First-principles data

PBE0-D3(BJ)//ωB97X-D3(BJ) gives NH$_{2}$⁻ formation from SeCl(NH$_{2}$) by gas-phase DEA with loss of neutral SeCl (remark: not checked against measurements) a reaction threshold energy from thermochemistry at 0 K of 2.04 eV.
B2GP-PLYP-D3(BJ)//ωB97X-D3(BJ) gives the gas-phase dissociative ionization e⁻ + InMe2(NH2) → InMe(NH2)⁺ + CH3 + 2 e⁻ (remark: not checked against measurements) a reaction threshold energy from thermochemistry at 0 K of 8.87 eV.